First-principles data

| formula | space group | case | functional | remark | ¹⁷O Fermi contact term [MHz] | A_dip(¹⁷O) (A∥ = A_iso + 2A_dip) [MHz] |
|---|---|---|---|---|---|---|
| monoclinic HfO2 | P21/c | Si on Hf's site next to W on Hf's site, charge -2, spin 1, about C1 symmetry, nucleus: O with 1 Si at 1.67 Å, 1 Hf at 2.15 Å and 1 W at 2.15 Å, 2.15 Å from the atom with the most spin | r²SCAN on HSE06 geometries | may be spin-contaminated; in a test radical the isotropic part was over 25% off the all-electron value | 22.3 | 5.66 |